compound  symmetry  case  method  result
Ba3In2As4  C2/m  at 300 K  r2SCAN+rVV10  ω at 50% κph accumulation (100 nm grains) 44 cm^-1; ω at 90% κph accumulation (100 nm grains) 101 cm^-1
CaTi₄(AsO₄)₆  R3̄, No. 148  -  r²SCAN  Ca c-axis RMS displacement at 298 K 0.073 Å; rms displacement of Ca perpendicular to c at 298 K 0.150 Å; Ti c-axis RMS displacement at 298 K 0.071 Å; rms displacement of Ti perpendicular to c at 298 K 0.077 Å; As c-axis RMS displacement at 298 K 0.080 Å; rms displacement of As perpendicular to c at 298 K 0.073 Å
SrTi4(PO4)6  R-3  at 300 K  r²SCAN  median phonon MFP for thermal transport 1.7 nm; median group velocity vg of the heat carriers 2.0 km s⁻¹; median heat-carrier lifetime 0.94 ps
SrMgCo(PO₄)₂  P1̄, No. 2  -  r2SCAN+U  √⟨u²⟩ per Cartesian component for Sr at 0 K 0.042 Å; √⟨u²⟩ per Cartesian component for Mg at 0 K 0.056 Å; √⟨u²⟩ per Cartesian component for Co at 0 K 0.042 Å; √⟨u²⟩ per Cartesian component for P at 0 K 0.041 Å; √⟨u²⟩ per Cartesian component for O at 0 K 0.058 Å